crystal  symmetry  functional  result
monoclinic PtSnO4 (platinum tin oxide)  C2/m  r2SCAN+rVV10  electric field gradient (EFG) Vzz at tin nuclei 16.4 ×10²¹ V/m²; Sn-site field-gradient asymmetry parameter 0.17
orthorhombic Rb2Li3GaO4 (rubidium lithium gallium oxide)  Ibam  r2SCAN  electric field gradient (EFG) Vzz at rubidium nuclei -1.87 ×10²¹ V/m²; Rb-site field-gradient asymmetry parameter 0.48; Rb quadrupolar coupling constant CQ (absolute value) 6.04 MHz; highest NQR transition frequency for Rb 3.14 MHz; electric field gradient (EFG) Vzz at gallium nuclei 5.99 ×10²¹ V/m²; Ga-site field-gradient asymmetry parameter 0.01
tetragonal Sc-Fe-Ga compound ScFe4Ga8  I4/mmm  r2SCAN  electric field gradient (EFG) Vzz at scandium nuclei 2.40 ×10²¹ V/m²; Sc-site field-gradient asymmetry parameter 0.00; Sc quadrupolar coupling constant CQ (absolute value) 12.7 MHz; highest NQR transition frequency for Sc 2.73 MHz; electric field gradient (EFG) Vzz at iron nuclei -1.69 ×10²¹ V/m²; Fe-site field-gradient asymmetry parameter 0.61
Cu3MgScSe4  P-43m  r2SCAN  electric field gradient (EFG) Vzz at selenium nuclei -5.63 ×10²¹ V/m²; Se-site field-gradient asymmetry parameter 0.00
trigonal Rb2In4O7 (rubidium indium oxide)  P-31m  r2SCAN  electric field gradient (EFG) Vzz at rubidium nuclei -7.36 ×10²¹ V/m²; Rb-site field-gradient asymmetry parameter 0.00; Rb quadrupolar coupling constant CQ (absolute value) 23.8 MHz; highest NQR transition frequency for Rb 11.9 MHz
hexagonal Pd-Ga-Sn compound Pd6GaSn2  P-62m  r2SCAN  electric field gradient (EFG) Vzz at gallium nuclei -0.10 ×10²¹ V/m²; Ga-site field-gradient asymmetry parameter 0.00; Ga quadrupolar coupling constant CQ (absolute value) 0.398 MHz; highest NQR transition frequency for Ga 0.199 MHz; electric field gradient (EFG) Vzz at tin nuclei 13.3 ×10²¹ V/m²; Sn-site field-gradient asymmetry parameter 0.00
trigonal ScZnAlGe2 (scandium zinc aluminum germanide)  P3m1  r2SCAN  electric field gradient (EFG) Vzz at scandium nuclei 0.20 ×10²¹ V/m²; Sc-site field-gradient asymmetry parameter 0.00; Sc quadrupolar coupling constant CQ (absolute value) 1.06 MHz; highest NQR transition frequency for Sc 0.227 MHz; electric field gradient (EFG) Vzz at zinc nuclei 1.67 ×10²¹ V/m²; Zn-site field-gradient asymmetry parameter 0.00
tetragonal Pd-Al compound PdAl5  I4/mcm  r2SCAN  electric field gradient (EFG) Vzz at palladium nuclei 1.98 ×10²¹ V/m²; Pd-site field-gradient asymmetry parameter 0.00; Pd quadrupolar coupling constant CQ (absolute value) 31.6 MHz; highest NQR transition frequency for Pd 9.49 MHz
Sc4Ni2RhIn  R-3m  r2SCAN  electric field gradient (EFG) Vzz at indium nuclei -3.10 ×10²¹ V/m²; In-site field-gradient asymmetry parameter 0.00; In quadrupolar coupling constant CQ (absolute value) 57.9 MHz; highest NQR transition frequency for In 9.65 MHz
orthorhombic Zr2TiN (zirconium titanium nitride)  Immm  r2SCAN  electric field gradient (EFG) Vzz at zirconium nuclei 5.88 ×10²¹ V/m²; Zr-site field-gradient asymmetry parameter 0.27; Zr quadrupolar coupling constant CQ (absolute value) 25.0 MHz; highest NQR transition frequency for Zr 7.40 MHz; electric field gradient (EFG) Vzz at titanium nuclei -8.91 ×10²¹ V/m²; Ti-site field-gradient asymmetry parameter 0.15
RbPbAlTe3  Cmcm  r2SCAN+rVV10  electric field gradient (EFG) Vzz at rubidium nuclei 0.32 ×10²¹ V/m²; Rb-site field-gradient asymmetry parameter 0.22; Rb quadrupolar coupling constant CQ (absolute value) 1.05 MHz; highest NQR transition frequency for Rb 0.528 MHz; electric field gradient (EFG) Vzz at lead nuclei 10.9 ×10²¹ V/m²; Pb-site field-gradient asymmetry parameter 0.06
Tl2SnS2  P21/c  r2SCAN+rVV10  electric field gradient (EFG) Vzz at tin nuclei -15.3 ×10²¹ V/m²; Sn-site field-gradient asymmetry parameter 0.08
orthorhombic BaAgScTe3 (barium silver scandium telluride)  Cmcm  r2SCAN+rVV10  electric field gradient (EFG) Vzz at scandium nuclei 1.11 ×10²¹ V/m²; Sc-site field-gradient asymmetry parameter 0.49; Sc quadrupolar coupling constant CQ (absolute value) 5.90 MHz; highest NQR transition frequency for Sc 1.23 MHz
C16H9F4IN4O  P-1  r2SCAN+rVV10  electric field gradient (EFG) Vzz at oxygen nuclei 15.4 ×10²¹ V/m²; O-site field-gradient asymmetry parameter 0.38; O quadrupolar coupling constant CQ (absolute value) 9.53 MHz; highest NQR transition frequency for O 2.78 MHz; electric field gradient (EFG) Vzz at iodine nuclei 130 ×10²¹ V/m²; I-site field-gradient asymmetry parameter 0.07
Li2BeGeS4  I-4  r2SCAN  electric field gradient (EFG) Vzz at beryllium nuclei 0.029 ×10²¹ V/m²; Be-site field-gradient asymmetry parameter 0.00; Be quadrupolar coupling constant CQ (absolute value) 0.038 MHz; highest NQR transition frequency for Be 0.019 MHz; electric field gradient (EFG) Vzz at germanium nuclei 0.101 ×10²¹ V/m²; Ge-site field-gradient asymmetry parameter 0.00
tetragonal CeRhC2 (cerium rhodium carbide)  P43  r2SCAN  electric field gradient (EFG) Vzz at rhodium nuclei 18.9 ×10²¹ V/m²; Rh-site field-gradient asymmetry parameter 0.14
tetragonal Zr-Ti-Rh compound ZrTi3Rh2  P4mm  r2SCAN  electric field gradient (EFG) Vzz at zirconium nuclei 0.34 ×10²¹ V/m²; Zr-site field-gradient asymmetry parameter 0.00; Zr quadrupolar coupling constant CQ (absolute value) 1.45 MHz; highest NQR transition frequency for Zr 0.436 MHz
rhombohedral Ba4PoO6  R-3c  r2SCAN  electric field gradient (EFG) Vzz at polonium nuclei -6.55 ×10²¹ V/m²; Po-site field-gradient asymmetry parameter 0.00; electric field gradient (EFG) Vzz at oxygen nuclei 4.86 ×10²¹ V/m²; O-site field-gradient asymmetry parameter 0.37; O quadrupolar coupling constant CQ (absolute value) 3.01 MHz; highest NQR transition frequency for O 0.881 MHz
tetragonal ZrNi9Sb2 (zirconium nickel antimonide)  P4/mmm  r2SCAN  electric field gradient (EFG) Vzz at zirconium nuclei 2.85 ×10²¹ V/m²; Zr-site field-gradient asymmetry parameter 0.00; Zr quadrupolar coupling constant CQ (absolute value) 12.1 MHz; highest NQR transition frequency for Zr 3.64 MHz; electric field gradient (EFG) Vzz at antimony nuclei 2.15 ×10²¹ V/m²; Sb-site field-gradient asymmetry parameter 0.00
orthorhombic LiZr2N3 (lithium zirconium nitride)  Immm  r2SCAN  electric field gradient (EFG) Vzz at lithium nuclei -0.185 ×10²¹ V/m²; Li-site field-gradient asymmetry parameter 0.31; Li quadrupolar coupling constant CQ (absolute value) 0.179 MHz; highest NQR transition frequency for Li 0.091 MHz; electric field gradient (EFG) Vzz at zirconium nuclei -1.60 ×10²¹ V/m²; Zr-site field-gradient asymmetry parameter 0.50
YScAl2  P4/mmm  r2SCAN  electric field gradient (EFG) Vzz at aluminum nuclei -0.13 ×10²¹ V/m²; Al-site field-gradient asymmetry parameter 0.00; Al quadrupolar coupling constant CQ (absolute value) 0.463 MHz; highest NQR transition frequency for Al 0.139 MHz
tetragonal LaYCo4P4 (lanthanum yttrium cobalt phosphide)  P4/mmm  r2SCAN  electric field gradient (EFG) Vzz at cobalt nuclei -2.03 ×10²¹ V/m²; Co-site field-gradient asymmetry parameter 0.57; Co quadrupolar coupling constant CQ (absolute value) 20.7 MHz; highest NQR transition frequency for Co 4.28 MHz
hexagonal MgIrB (magnesium iridium boride)  P-6m2  r2SCAN  electric field gradient (EFG) Vzz at magnesium nuclei -0.88 ×10²¹ V/m²; Mg-site field-gradient asymmetry parameter 0.00; Mg quadrupolar coupling constant CQ (absolute value) 4.24 MHz; highest NQR transition frequency for Mg 1.27 MHz; electric field gradient (EFG) Vzz at boron nuclei 2.02 ×10²¹ V/m²; B-site field-gradient asymmetry parameter 0.00
K2ZnGeBr6  R3  r2SCAN+rVV10  electric field gradient (EFG) Vzz at zinc nuclei 13.0 ×10²¹ V/m²; Zn-site field-gradient asymmetry parameter 0.00; Zn quadrupolar coupling constant CQ (absolute value) 38.2 MHz; highest NQR transition frequency for Zn 11.5 MHz; electric field gradient (EFG) Vzz at germanium nuclei -3.55 ×10²¹ V/m²; Ge-site field-gradient asymmetry parameter 0.00